Simulation summary

SnSi₂Ge₃(112̄0) slab in P3m1, #156, 8.2 Å film, hydrogen-capped by DFT-PBE → EA 3.52 eV
SbPbAsO₆ in P312, #149 by MACE-MPA-0 (machine-learned potential) → wavenumber of the lowest-lying optical phonon at the Brillouin zone centre (negative if imaginary) 73.00 cm^-1
FeMoSi2 in P21, (001) surface, 4.7 Å film by DFT-PBEsol → surface formation energy 2.65 J/m²
InGaSe2 in R3m, sheet, 2 layers by PBE+D3(BJ) → mean distance to the closest neighbouring atom 2.573 Å, thickness between the outermost atoms 13.30 Å, mean interlayer spacing ⟨d⟩ 8.175 Å
GaB2AsSb2 in P3m1, Zn substituting for B (next to 3 As and 1 Sb), 1 in 8 by SevenNet-l3i5 (machine-learned potential) → ΔE_sub -0.51 eV
wurtzite magnesia(112̄0) slab, 5.0 Å film by vdW-DF-C09 → computed Eg^dir 2.822 eV; vs experiment: bulk MgO (rock-salt, Fm-3m): band gap 7.8 eV (approximate)
Ta2O5 in Pmmn by vdW-DF-C09 → computed energy gap 2.02 eV; vs experiment: Ta2O5 (phase not stated): band gap 4.0 eV (approximate)
M′-neodymium tantalate by r2SCANh → maximum site-projected spin moment 2.688 Bohr magnetons
ordered PtGe₀.₅Si₀.₅ in Pm, #6, point defect Au(Pt) (site 2 of 8), 1 in 16 by DFT-PBEsol → cell parameter a 5.722 Å, b-axis length 3.643 Å, c-axis lattice parameter 12.03 Å, ⟨d⟩ from the doped site to its 10 NNs 2.731 Å, atomic volume change ΔΩ/Ω0 0.796 %
molybdenum rhenium sulfide (Mo₃ReS₈) in Imm2, #44, point defect V(Mo)× (site 1 of 2), 24-atom cell by r2SCAN+D3(BJ) → density of electronic states g(E) within roughly 0.4 eV on either side of the Fermi level 0.429 states/eV per atom
Nb₂CN(112̄0) slab in R3̄m, #166, 7.8 Å film by SevenNet-0 (machine-learned potential) → surface formation energy 1.99 J/m²
ordered PdGe₀.₅Si₀.₅(010) slab in Pmc2₁, #26, 12.6 Å film by DFT-PBE (remark: doubtful) → density of electronic states g(E) within roughly 0.2 eV on either side of the Fermi level 0.388 states/eV per atom